AlAs (F-43m), Be on Al's site at the Al core of the 30° Shockley partial, Burgers vector 1/6⟨112⟩, line along ⟨110⟩, glide plane (111), core structure: glide set, with its core atoms paired along the line, one defect per 16.1 Å of line by HSE06 on r2SCAN geometries (remark: not checked against measurements) => most stable charge state at the dislocation core with the Fermi level at mid-gap 1 e, stable q (bulk site, E_F − E_V = E_g/2) -1 e
cubic GaAs (gallium arsenide) (#216), Sn on Ga's site at the Ga core of the Frank partial of vacancy type, b = 1/3⟨111⟩, ξ = ⟨110⟩, SF plane (111), best core geometry from the search, supercell length 16.0 Å per defect along the line by HSE06 on r2SCAN geometries (remark: not checked against measurements) => most stable charge state at the dislocation core with the Fermi level at mid-gap 1 e, stable q (bulk site, E_F − E_V = E_g/2) 1 e
a-SiO2 (low density) containing one interstitial Mo atom, E_F − E_VBM = E_g/2 by HSE06 on r2SCAN geometries (remark: not checked against measurements; the glass is a bond-switching model; a higher charge may be more stable) => minimum-energy charge state q 1 e
single interstitial W atom in a-Zr2Al2O7, E_F − E_VBM = E_g/2 by r2SCAN+rVV10 on r2SCAN geometries (remark: not checked against measurements; a learned potential made the glass) => minimum-energy charge state q 5 e
single interstitial Co atom in a-Si4O5N2, E_F − E_VBM = E_g/2 by DD-PBE0 on r2SCAN geometries (remark: not checked against measurements; a learned potential made the glass) => minimum-energy charge state q 1 e
cubic Si (silicon) (#227), Au on Si's site at the Frank partial of vacancy type, Burgers vector 1/3⟨111⟩, line along ⟨110⟩, fault plane (111), core structure: 5/7 ring, with every atom fourfold, one defect per 15.4 Å of line by HSE06 on r2SCAN geometries (remark: not checked against measurements) => most stable charge state at the dislocation core with the Fermi level at mid-gap -1 e, stable q (bulk site, E_F − E_V = E_g/2) 0.00 e, charge transition level ε(0/-1) at the dislocation core, relative to the bulk VBM 0.35 eV, (+1/0) transition level above the bulk valence band maximum for the defect in bulk material 0.26 eV, (0/-1) transition level above the bulk valence band maximum for the defect in bulk material 0.67 eV
cubic InP (indium phosphide) (#216), interstitial H at the In core of the 90° Shockley partial, Burgers vector 1/6⟨112⟩, line along ⟨110⟩, glide plane (111), core structure: glide set, with the double-period reconstruction, one defect per 16.7 Å of line by HSE06 on r2SCAN geometries (remark: not checked against measurements) => equilibrium charge state q at the dislocation core for E_F = E_VBM + 64% of E_g 1 e, thermodynamically stable defect charge state in bulk, E_F at 64% of the band gap above the VBM 1 e, (+1/-1) transition level above the bulk valence band maximum for the defect in bulk material 1.33 eV
a-C:H (36% H) containing one added Sn atom, E_F − E_VBM = E_g/2 by PBEsol on r2SCAN geometries (remark: not checked against measurements; the glass is a bond-switching model; no lower charge was tried) => minimum-energy charge state q 0.00 e